1. orthorhombic SiS2 (Ibam): HSE06@PBE calculated energy gap 3.7 eV
2. Ti4Si3Ge (Pmmm): PBE calculated energy gap 0.0 eV
3. CsRbSe (#123), 2 + 2 superlattice: PBEsol calculated energy gap 1.8 eV
4. NbW (#129), 4 + 4 superlattice: PBE calculated energy gap 0.0 eV
5. GeBi₂Te₄, isolated sheet, two layers, turned 180°, Te over a deeper Te: GLLB-SC calculated energy gap 1.2 eV
6. cubic Ag2O (Pn-3m): HSE06 calculated energy gap 1.1 eV [measured: band gap 1.2 eV (approximate value)]
7. ZrS2, sheet, two layers, turned 180°, S over Zr: HSE06 calculated energy gap 1.8 eV
8. ordered NiSi₀.₂₅Ge₀.₇₅ (#6): PBEsol calculated energy gap 0.0 eV